According to LAK ΔSCF on r2SCAN geometries, a Zn atom (neighbours O at 1.93, 1.97, 2.09 and 2.19 Å; H at 1.82 Å; nearest metal In at 2.95 Å; 1.82 Å from the defect) at interstitial H (charge -1; as H on metal; nearest metals Zn at 1.8 Å, In at 2.0 Å, In at 2.4 Å, Ga at 2.7 Å and Ga at 2.7 Å) in amorphous InGaZnO₄ cooled from the melt at 3 K/ps (remark: not checked against measurements; a learned potential made the glass; usually not the lowest form at this charge; without the cell's charged background, about 0.2 eV higher per unit of positive charge) has a core-level Zn 2p binding-energy shift (relative to its element's mean in the defect-free film) of -0.28 eV.